Calculated properties

Task: estimate the r2SCAN+U shifted to the HSE06 gap result for monoclinic Ti2O3 (space group C2/m).
Answer: refractive index at 35° from [001] at a wavelength of 589 nm 2.82, refractive index at 589 nm for light polarized at 38° to a 2.88 and refractive index at 589 nm for light polarized at 4° to b 3.10

Task: estimate the r2SCAN+rVV10 result for triclinic AgRuBrCl6 (space group P1).
Answer: μ_0M_s 0.093 T

Task: estimate the r²SCAN result for orthorhombic Mn2Co3Ga (space group Cmmm).
Answer: ρλ product along the least favorable axis 265 ×10⁻¹⁶ Ω m²

Task: estimate the r²SCAN result for NbV3Mo4 (space group P4/mmm).
Answer: avg. Bader charge (Nb) 0.49 e, avg. Bader charge (V) 0.66 e and avg. Bader charge (Mo) -0.62 e

Q: What does r²SCAN give for tetragonal Sc5Ge2As (space group I4/mcm)?
A: The density of states at the Fermi level is 0.74 per eV per atom.

Q: What does r2SCAN+U+rVV10 give for orthorhombic Mo3N2Cl11 (space group Pca21)?
A: The 4d-projected electron count per Mo site in the occupied bands is 3.9, the VBM-referenced center of mass of the occupied Mo 4d partial DOS is -3.82 eV, the 2p-projected electron count per N site in the occupied bands is 3.5, the VBM-referenced center of mass of the occupied N 2p partial DOS is -3.37 eV, the 3p-projected electron count per Cl site in the occupied bands is 5.3 and the VBM-referenced center of mass of the occupied Cl 3p partial DOS is -2.25 eV.

Task: estimate the r2SCAN+rVV10 result for monoclinic K2CuIn3Se6 (space group C2/c).
Answer: 5p-projected electron count per In site in the occupied bands 1.6, 4p-projected electron count per Se site in the occupied bands 4.7 and VBM-referenced center of mass of the occupied Se 4p partial DOS -2.56 eV

Task: estimate the r²SCAN result for orthorhombic Au4Al (space group Cmmm).
Answer: interband ε_2 at 3 eV 4.9 and interband ε_2 at 5 eV 5.0

Task: estimate the r²SCAN result for cubic NiGaCr4Se8 (space group F-43m).
Answer: convex hull distance ΔE_hull 1 meV/atom, crystal binding energy relative to isolated atoms 3.74 eV atom⁻¹ and ρ_calc 5.63 g cm⁻³

Q: What does r²SCAN give for tetragonal Y3IrS2 (space group I4/mmm)?
A: The average volume per atom is 22.3 A^3/atom.

Q: What does r2SCAN+rVV10 give for monoclinic Tl3NdSb2Se6 (space group C2/m) (remark: 4f levels left out)?
A: The calculated electronic band gap is 0.90 eV.

Task: estimate the r2SCAN+U result for monoclinic YMnO3 (space group P21/c).
Answer: effective electron mass at 4° to the c direction 1.1 m0, conduction-band effective mass 4° off the bc-plane normal 3.7 m0 and m_e*[010] 5.2 m0

Q: What does r²SCAN give for hexagonal Ba3LuRuIrO9 (space group P63mc)?
A: The absolute value of eQV_zz/h at the ruthenium nucleus is 27.1 MHz and the Ru NQR frequency ν_NQR (highest line) is 8.09 MHz.

Q: What does r²SCAN give for rhombohedral Ir3Pt (space group R-3m)?
A: The PDOS(E_F) of iridium 5d orbitals per eV per atom of Ir is 0.97 and the PDOS(E_F) of platinum 5d orbitals per eV per atom of Pt is 1.02.

Q: What does r²SCAN give for monoclinic SrRhF5 (space group P21/c)?
A: The conduction-band effective mass 27° off the bc-plane normal is 4.0 m0, the m_e*[010] is 7.7 m0 and the electron effective mass along a direction 3° from [10−1] is 19 m0.

Task: estimate the r²SCAN result for rhombohedral Ba2Pd6AsP (space group R-3m).
Answer: interband ε_2 at 0.5 eV 41, interband ε_2 at 0.75 eV 28, interband ε_2 at 1 eV 14, interband ε_2 at 1.25 eV 12, interband ε_2 at 1.5 eV 12 and interband ε_2 at 2 eV 15

Task: estimate the r2SCAN+U result for FeHf2F11 (space group Ibam).
Answer: convex hull distance ΔE_hull 102 meV/atom, ρ_calc 5.52 g cm⁻³ and E_form (SOC) -3.572 eV atom⁻¹

Q: What does r²SCAN give for tetragonal Ti4FePt5 (space group P4/mmm)?
A: The 3d-projected electron count per Ti site in the occupied bands is 2.8, the mean energy of the filled titanium 3d states measured from the Fermi level is -2.56 eV, the 3d-projected electron count per Fe site in the occupied bands is 6.6, the mean energy of the filled iron 3d states measured from the Fermi level is -3.12 eV, the 5d-projected electron count per Pt site in the occupied bands is 8.9 and the mean energy of the filled platinum 5d states measured from the Fermi level is -4.15 eV.

Q: What does r²SCAN give for tetragonal MgIn8Sn2 (space group P4/mmm)?
A: The perceptual lightness L* is 95, the redness (a*) is 0.00, the b* value is 0.00 and the colour coordinate C* (CIELAB) is 1.

Q: What does r2SCAN+rVV10 shifted to the HSE06 gap give for orthorhombic Rb2NaLiS2 (space group Ibam)?
A: The index of refraction along a at a wavelength of 589 nm is 1.94, the refractive index n along [010] at λ = 589 nm is 1.96 and the n_c(589 nm) is 1.94.

Q: What does r²SCAN give for tetragonal La2Rh2Au (space group P4/mbm)?
A: The interband ε_2 at 3 eV is 13 and the interband ε_2 at 5 eV is 8.9.

Q: What does r2SCAN+rVV10 shifted to the HSE06 gap give for trigonal SrCaAg2Sb2 (space group P-3m1)?
A: The calculated optical absorption onset relative to E_g is 0.79 eV, the photon energy at which the direct absorption coefficient reaches 10 μm⁻¹ is 1.93 eV, the α at 589 nm (direct transitions only) is 15 per μm and the ideal PCE at 0.5 μm absorber thickness (direct transitions only) is 2.8 %.

Task: estimate the r²SCAN result for Y2AlF9 (space group P-3m1).
Answer: energy offset between the first and second valence bands 0.00 eV

Q: What does r2SCAN shifted to the HSE06 gap give for monoclinic TcPO5 (space group C2/c)?
A: The refractive index n (λ → ∞) is 2.80, the ion-clamped dielectric constant is 7.83, the index of refraction n for 589 nm light is 4.29, the long-wavelength birefringence is 0.437, the birefringence value (Δn) at λ = 589 nm is 1.782 and the photon energy at which the direct absorption coefficient reaches 1 μm⁻¹ is 1.27 eV.